Simulation summary

LAK gives BaIBr (space group No. 216) (remark: doubtful: it includes the strain energy of another functional's geometry) an enthalpy of mixing ΔH$_{mix}$ from the Fm$\bar{3}$m end members BaI$_{2}$ and BaBr$_{2}$ of 29.82 meV per atom.